{"formula": "InSc5Al2N8", "sg": "I-4m2", "xc": "PBEsol", "volume [Å³ per atom]": 13.4}
{"formula": "TaSiCSn", "sg": "Pmm2, #25", "xc": "PBEsol", "volume [Å³ per atom]": 16.6}